Si₂C (I-4m2, No. 119), Bi dopant on a Si site (next to 4 C), 1 in 20 by TM → density of electronic states g(E) within roughly 0.4 eV on either side of the Fermi level 0.215 states/eV per atom